Simulation summary

a Si dangling bond (backed by two Si and one O) near the interface of HfO2/SiO2 on Si(001) (model 2) (0.5 Å into the Si from interface 1, the upper (001) face of Si against SiO2, total charge -1, reaction: Si-H + H in a bond of the channel → bare Si + H2) was studied in r²SCAN (remark: one path at one site in one model; the bonds that change differ from those named; an end point may not be fully relaxed; the reactants have a lower arrangement; the products have a lower arrangement; only H's modes are counted; the same calculation in HSE06 missed its lab check), where its forward-barrier shift from zero-point motion with hydrogen equals -0.139 eV, its zero-point energy of the transition state minus that of the reactant state, with deuterium equals -0.099 eV, its ΔE_ZPE,rev (H) equals -0.051 eV, its zero-point energy correction to the reverse barrier for deuterium equals -0.036 eV, its ZPE correction to the reaction energy (H) equals -0.088 eV and its ZPE correction to the reaction energy (D) equals -0.062 eV.
Within r²SCAN, a dangling bond of C3≡Si• type near the SiO2 interface with both polar faces of 4H-SiC (model 3) (0.6 Å into the 4H-SiC from interface 1, the Si face, (0001), of 4H-SiC against SiO2, total charge 0, reaction: Si• + HF → Si-F + H) (remark: one path at one site in one model; the released atom ends up bonded, not free; only H's modes are counted, with one too many at the saddle; not checked against measurements) is found to have a forward-barrier shift from zero-point motion with hydrogen of -0.177 eV, a zero-point energy of the transition state minus that of the reactant state, with deuterium of -0.125 eV, a ΔE_ZPE,rev (H) of -0.118 eV, a zero-point energy correction to the reverse barrier for deuterium of -0.084 eV, a ZPE correction to the reaction energy (H) of -0.059 eV and a ZPE correction to the reaction energy (D) of -0.042 eV.
an O vacancy near the interface of SiO2 on polar GaN surfaces (1.8 Å into the amorphous SiO2 from interface 2, the N face, (000-1), of GaN against SiO2, total charge +1, reaction: H in the O vacancy → the vacancy + H on a nearby anion) was studied in r²SCAN (remark: one path at one site in one model; only H's modes are counted; not checked against measurements), where its forward-barrier shift from zero-point motion with hydrogen equals -0.087 eV, its zero-point energy of the transition state minus that of the reactant state, with deuterium equals -0.062 eV, its ΔE_ZPE,rev (H) equals -0.170 eV, its zero-point energy correction to the reverse barrier for deuterium equals -0.120 eV, its ZPE correction to the reaction energy (H) equals 0.083 eV and its ZPE correction to the reaction energy (D) equals 0.059 eV.
a regular Si-O bond near the interface of SiO2 on relaxed Si0.25Ge0.75(001) (2.1 Å into the amorphous SiO2 from interface 1, total charge 0, reaction: among the atoms of Si-O + H2, a step that breaks Si-O and H-H and forms Si-H and O-H) was studied in r²SCAN (remark: one path at one site in one model; a more direct path may be much lower; only H's modes are counted; not checked against measurements), where its forward-barrier shift from zero-point motion with hydrogen equals 0.095 eV, its zero-point energy of the transition state minus that of the reactant state, with deuterium equals 0.067 eV, its ΔE_ZPE,rev (H) equals -0.093 eV, its zero-point energy correction to the reverse barrier for deuterium equals -0.066 eV, its ZPE correction to the reaction energy (H) equals 0.188 eV and its ZPE correction to the reaction energy (D) equals 0.133 eV.
Within r²SCAN, a near-interfacial V_O center in the SiO2 (amorphous)/β-Ga2O3(-201) stack (1.2 Å into the β-Ga2O3 from interface 2, total charge +1, reaction: H in the O vacancy → the vacancy + H on a nearby anion) (remark: one path at one site in one model; may include a change elsewhere in the stack; only H's modes are counted; not checked against measurements) is found to have a forward-barrier shift from zero-point motion with hydrogen of -0.078 eV, a zero-point energy of the transition state minus that of the reactant state, with deuterium of -0.055 eV, a ΔE_ZPE,rev (H) of -0.140 eV, a zero-point energy correction to the reverse barrier for deuterium of -0.099 eV, a ZPE correction to the reaction energy (H) of 0.062 eV and a ZPE correction to the reaction energy (D) of 0.044 eV.
the reaction Mo((CH3)3CN)2(N(CH3)2)2* → Mo(CH3C(CH2)(CH3)N)((CH3)3CN)(N(CH3)2)2* + H* on Si-terminated Mo3Si(110) was studied in rev-vdW-DF2, where its ZPE correction to the forward barrier equals -0.15 eV.
Within r²SCAN, a Si dangling bond (backed by three Si) near the interface of HfO2 on Si(001) (0.7 Å into the Si from interface 2, the lower (001) face of Si against HfO2, total charge -1, reaction: Si-H → bare Si + H in a nearby bond) (remark: one path at one site in one model; only H's modes are counted, with one too many at the saddle; the same calculation in HSE06 missed its lab check) is found to have a forward-barrier shift from zero-point motion with hydrogen of -0.008 eV, a zero-point energy of the transition state minus that of the reactant state, with deuterium of -0.005 eV, a ΔE_ZPE,rev (H) of -0.009 eV, a zero-point energy correction to the reverse barrier for deuterium of -0.006 eV, a ZPE correction to the reaction energy (H) of 0.001 eV and a ZPE correction to the reaction energy (D) of 0.001 eV.
Within r²SCAN, a regular Si-O bond near the interface of SiO2 on Ge(001) (1.8 Å into the amorphous SiO2 from interface 1, total charge 0, reaction: Si-O + H2 → Si-H + H-O) (remark: one path at one site in one model; may include a change elsewhere in the stack; only H's modes are counted; not checked against measurements) is found to have a forward-barrier shift from zero-point motion with hydrogen of 0.074 eV, a zero-point energy of the transition state minus that of the reactant state, with deuterium of 0.053 eV, a ΔE_ZPE,rev (H) of -0.132 eV, a zero-point energy correction to the reverse barrier for deuterium of -0.094 eV, a ZPE correction to the reaction energy (H) of 0.206 eV and a ZPE correction to the reaction energy (D) of 0.146 eV.